First-principles data

| Formula | Space group | System | Functional | Average volume per atom [Å³/atom] |
|---|---|---|---|---|
| ordered Cd0.4Zn0.6S0.6Se0.4 | R3m, #160 | -3% uniaxial strain along [0001] | DFT-r2SCAN | 23 |
| ordered Ga0.25Al0.75As | P2/m, #10 | +2% biaxial strain in the (100) plane | SevenNet-l3i5 (machine-learned potential) | 19 |
| ordered In0.25Ga0.25Al0.5Sb | Pmm2, #25 | at 4 GPa | DFT-PBE | 30 |
| CaCdMg2O4 | Cm, #8 | - | DFT-PBEsol | 14 |
| Nb6As5P | C2, #5 | +3% biaxial strain in the (001) plane | DFT-r2SCAN | 18 |
| ordered Si0.5Ge0.25Sn0.25 | P-4m2, #115 | - | GFN1-xTB (tight binding) | 25 |
| ordered In1.5Al0.5NP | P3m1, #156 | - | DFT-PBE | 20 |
| SnTiS3Te | P3m1, #156 | - | PBE+D3(BJ) | 22 |